crystal & space group & system & functional & result \\
\hline
Zr5TiZn4 & P4/mmm & - & optB88-vdW & calculated bandgap energy 0.00 eV \\
InPdPtZr & F-43m & (110) surface, 9.3 Å thick film & r2SCAN+SOC & electron work function 4.06 eV \\
InAl3P2As2 & P1 & - & HSE06 & calculated widest gap in the density of states around EF 1.666 eV; calculated ε(lowest unoccupied) − ε(highest occupied) 1.666 eV \\
F6Fr3Lu & I4/m & neutral lutetium self-interstitial, 30-atom simulation cell & HSE06 & calculated widest gap in the density of states around EF 5.652 eV; calculated ε(lowest unoccupied) − ε(highest occupied) 0.000 eV \\